rev-vdW-DF2 run on MeSH adsorbed on Ru(0001), with a full layer of H in fcc hollows, intact molecule, surface coverage 0.99 nm^-2 finished: shortest S-Ru bond length between adsorbate and surface = 2.79 Å